| compound | space group | case | method | remark | result |
|---|---|---|---|---|---|
| AlIn$_2$Ga$_3$As$_6$ | Cm | - | MACE-MPA-0+D3(BJ) (machine-learned potential) | - | frequency of the highest optical mode at Γ in the computed cell 353.4 cm⁻¹; formation energy referenced to the R3m phases of InGaAs$_2$ and AlGaAs$_2$ 1.084 meV atom⁻¹ |
| Mg2CdPbF8 | I4/mmm | - | PET-MAD-S 1.6 (machine-learned potential) | - | frequency of the highest optical mode at Γ in the computed cell 430.4 cm⁻¹ |
| BaSrTiVO6 | Pmmm | - | PET-OMat-S (machine-learned potential) | - | frequency of the highest optical mode at Γ in the computed cell 671.4 cm⁻¹ |
| In$_4$SbAs$_3$ | P$\bar{4}$3m | - | PBEsol | doubtful | frequency of the highest optical mode at Γ in the computed cell 200.9 cm⁻¹ |
| ZrSnGeSiO8 | Imm2 | - | rigid-ion Morse (force field) | - | frequency of the highest optical mode at Γ in the computed cell 1020 cm⁻¹ |
| Sn4Ge10SiC | Pm | - | GFN1-xTB (tight binding) | - | frequency of the highest optical mode at Γ in the computed cell 441.2 cm⁻¹ |
| TiSn$_3$O$_8$ | P3m1 | - | PBEsol | - | frequency of the highest optical mode at Γ in the computed cell 970.5 cm⁻¹ |
| Al$_5$Ga$_3$B$_2$As$_{10}$ | R3m | - | GFN1-xTB (tight binding) | - | frequency of the highest optical mode at Γ in the computed cell 587.9 cm⁻¹ |
| CsRbLi$_4$I$_6$ | C2/m | - | MACE-MPA-0 (machine-learned potential) | - | frequency of the highest optical mode at Γ in the computed cell 273.7 cm⁻¹ |
| AlGaP$_2$ | P$\bar{4}$m2 | - | PBEsol | - | frequency of the highest optical mode at Γ in the computed cell 433.8 cm⁻¹; formation energy referenced to the F$\bar{4}$3m phases of AlP and GaP 4.214 meV atom⁻¹ |
| Li$_2$Zn$_2$AsP | P$\bar{4}$m2 | - | PET-OMat-S (machine-learned potential) | - | frequency of the highest optical mode at Γ in the computed cell 377.9 cm⁻¹; formation energy referenced to the F$\bar{4}$3m phases of LiZnP and LiZnAs 5.002 meV atom⁻¹ |
| PdCo$_2$S$_4$ | Fd$\bar{3}$m | - | PET-OMat-S (machine-learned potential) | - | frequency of the highest optical mode at Γ in the computed cell 395.1 cm⁻¹ |
| SiGe$_7$ | P$\bar{4}$3m | - | GFN1-xTB (tight binding) | - | frequency of the highest optical mode at Γ in the computed cell 305.4 cm⁻¹; mixing energy relative to Ge and Si in the Fd$\bar{3}$m structure -19.14 meV atom⁻¹ |
| YInSi$_2$O$_7$ | C2 | - | optB88-vdW | - | frequency of the highest optical mode at Γ in the computed cell 1010 cm⁻¹; formation energy referenced to the C2/m phases of In$_2$Si$_2$O$_7$ and Y$_2$Si$_2$O$_7$ 2.288 meV atom⁻¹ |
| LiKF$_2$ | I$\bar{4}$2d | - | PBE | - | frequency of the highest optical mode at Γ in the computed cell 461.3 cm⁻¹ |
| Sr$_2$HfTiO$_6$ | Fm$\bar{3}$m | - | PBEsol | - | frequency of the highest optical mode at Γ in the computed cell 855.1 cm⁻¹ |
| CsRbAgInBr$_6$ | F$\bar{4}$3m | - | PBEsol | - | frequency of the highest optical mode at Γ in the computed cell 173.4 cm⁻¹ |
| MgAl$_2$S$_4$ | Fd$\bar{3}$m | - | PBE | - | frequency of the highest optical mode at Γ in the computed cell 411.3 cm⁻¹ |
| BaSrO$_2$ | P4/mmm | - | MACE-MPA-0 (machine-learned potential) | - | frequency of the highest optical mode at Γ in the computed cell 260.9 cm⁻¹ |
| CuPt-ordered Ga2PAs | R3m | - | LDA | - | frequency of the highest optical mode at Γ in the computed cell 379.0 cm⁻¹ |
| GeHf$_2$O$_6$ | C222 | - | MACE-MPA-0 (machine-learned potential) | - | frequency of the highest optical mode at Γ in the computed cell 894.0 cm⁻¹ |
| Al2BN3 | - | sheet | PBE+D4 | - | frequency of the highest optical mode at Γ in the computed cell 1129 cm⁻¹ |
| Mg$_2$Sn$_2$SiGeO$_{10}$ | Cm | - | PBE | - | frequency of the highest optical mode at Γ in the computed cell 792.6 cm⁻¹ |
| Ga4Sb3P | P-43m | - | PET-OMat-S (machine-learned potential) | - | frequency of the highest optical mode at Γ in the computed cell 289.2 cm⁻¹ |
| In2AsP | P-4m2 | - | PBE+D3(BJ) | - | frequency of the highest optical mode at Γ in the computed cell 305.8 cm⁻¹; formation energy referenced to the F$\bar{4}$3m phases of InP and InAs 6.826 meV atom⁻¹ |
| Pb$_2$HfTiO$_6$ | I4/m | - | SevenNet-0 (machine-learned potential) | - | frequency of the highest optical mode at Γ in the computed cell 773.0 cm⁻¹ |
| MgZnSSe | P3m1 | - | PBEsol | - | frequency of the highest optical mode at Γ in the computed cell 357.3 cm⁻¹ |
| Cs$_4$NCl | P$\bar{4}$3m | - | MACE-MPA-0 (machine-learned potential) | - | frequency of the highest optical mode at Γ in the computed cell 265.1 cm⁻¹ |
| In2SbAs | P-4m2 | - | WC | - | frequency of the highest optical mode at Γ in the computed cell 197.7 cm⁻¹; formation energy referenced to the F$\bar{4}$3m phases of InSb and InAs 21.10 meV atom⁻¹ |
| Al$_4$AsP$_3$ | P6$_3$mc | - | GFN1-xTB (tight binding) | - | frequency of the highest optical mode at Γ in the computed cell 388.2 cm⁻¹; formation energy referenced to the P63mc phases of AlAs and AlP -22.41 meV atom⁻¹ |
| CuAu-ordered InGaSb2 | P-4m2 | - | PBEsol | - | frequency of the highest optical mode at Γ in the computed cell 201.7 cm⁻¹; formation energy referenced to the F$\bar{4}$3m phases of InSb and GaSb 13.60 meV atom⁻¹ |
| Eu$_4$Cl$_5$F$_3$ | P$\bar{4}$3m | - | SevenNet-l3i5 (machine-learned potential) | - | frequency of the highest optical mode at Γ in the computed cell 240.5 cm⁻¹ |